Cr2IrB2 (Cmcm) by r2SCAN → mean Bader charge (Cr) 0.97 e, mean Bader charge (Ir) -0.90 e, mean Bader charge (B) -0.52 e
Sr2Zn4InSi3 (P-4m2) by r2SCAN → mean Bader charge (Sr) 1.37 e, mean Bader charge (Zn) -0.05 e, mean Bader charge (In) -0.10 e, mean Bader charge (Si) -0.81 e
Mn3Pd4Pt (Cmmm) by r2SCAN → mean Bader charge (Mn) 0.89 e, mean Bader charge (Pd) -0.50 e, mean Bader charge (Pt) -0.69 e
CaNiRu (Imma) by r2SCAN → mean Bader charge (Ca) 1.29 e, mean Bader charge (Ni) -0.49 e, mean Bader charge (Ru) -0.80 e
TlH2PO4 (thallium dihydrogen phosphate) (P-1) by r2SCAN → mean Bader charge (Tl) 0.85 e, mean Bader charge (H) 0.67 e, mean Bader charge (P) 3.87 e, mean Bader charge (O) -1.51 e
Ba2InSb2 (Cmc2_1) by r2SCAN+rVV10 → mean Bader charge (Ba) 1.29 e, mean Bader charge (In) 0.09 e, mean Bader charge (Sb) -1.34 e
Na3Y2CrO6 (C2/m) by r2SCAN+U → mean Bader charge (Na) 0.86 e, mean Bader charge (Y) 2.15 e, mean Bader charge (Cr) 1.81 e, mean Bader charge (O) -1.45 e
Ca3CmTi4O12 (Pm) by r2SCAN+U → mean Bader charge (Ca) 1.60 e, mean Bader charge (Cm) 2.10 e, mean Bader charge (Ti) 2.30 e, mean Bader charge (O) -1.34 e
CePu4O10 (I4/mmm) by r2SCAN+U → mean Bader charge (Ce) 2.42 e, mean Bader charge (Pu) 2.52 e, mean Bader charge (O) -1.25 e
MnAuZn (P-62m) by r2SCAN → mean Bader charge (Mn) 0.86 e, mean Bader charge (Au) -1.11 e, mean Bader charge (Zn) 0.25 e
KH3P2O6 (P21/c) by r2SCAN → mean Bader charge (K) 0.91 e, mean Bader charge (H) 0.67 e, mean Bader charge (P) 3.05 e, mean Bader charge (O) -1.50 e
Ag4HgCl8 (P-1) by r2SCAN+rVV10 → mean Bader charge (Ag) 0.74 e, mean Bader charge (Hg) 0.90 e, mean Bader charge (Cl) -0.48 e
La5As4Te (Immm) by r2SCAN+rVV10 → mean Bader charge (La) 1.64 e, mean Bader charge (As) -1.72 e, mean Bader charge (Te) -1.31 e
V2Pd8Ga (C2/m) by r2SCAN → mean Bader charge (V) 1.20 e, mean Bader charge (Pd) -0.38 e, mean Bader charge (Ga) 0.63 e
Y3Ir2Ge2 (Pbcm) by r2SCAN → mean Bader charge (Y) 1.65 e, mean Bader charge (Ir) -1.74 e, mean Bader charge (Ge) -0.73 e
ScMgGaSn (Pmmm) by r2SCAN → mean Bader charge (Sc) 1.35 e, mean Bader charge (Mg) 1.47 e, mean Bader charge (Ga) -1.23 e, mean Bader charge (Sn) -1.59 e
La4GeSi3 (Cm) by r2SCAN → mean Bader charge (La) 1.24 e, mean Bader charge (Ge) -1.27 e, mean Bader charge (Si) -1.23 e
Ba2Au3In5 (Ibam) by r2SCAN → mean Bader charge (Ba) 1.31 e, mean Bader charge (Au) -1.08 e, mean Bader charge (In) 0.13 e
C16H12HgN6O4 (P-1) by r2SCAN+rVV10 → mean Bader charge (Hg) 0.94 e, mean Bader charge (C) 0.26 e, mean Bader charge (O) -0.59 e, mean Bader charge (N) -0.67 e, mean Bader charge (H) 0.10 e
Cu2ZrSi (Cmcm) by r2SCAN → mean Bader charge (Cu) -0.49 e, mean Bader charge (Zr) 1.61 e, mean Bader charge (Si) -0.63 e
YBiSe3 (R3m) by r2SCAN+rVV10 → mean Bader charge (Y) 1.93 e, mean Bader charge (Bi) 1.11 e, mean Bader charge (Se) -1.01 e
La2Pd9Sb3 (Cmcm) by r2SCAN → mean Bader charge (La) 1.63 e, mean Bader charge (Pd) -0.44 e, mean Bader charge (Sb) 0.23 e
Hg3Tl6SeS2 (C2/m) by r2SCAN+rVV10 → mean Bader charge (Hg) -0.10 e, mean Bader charge (Tl) 0.50 e, mean Bader charge (Se) -0.82 e, mean Bader charge (S) -0.93 e
Pd5Sn7 (C2) by r2SCAN → mean Bader charge (Pd) -0.66 e, mean Bader charge (Sn) 0.47 e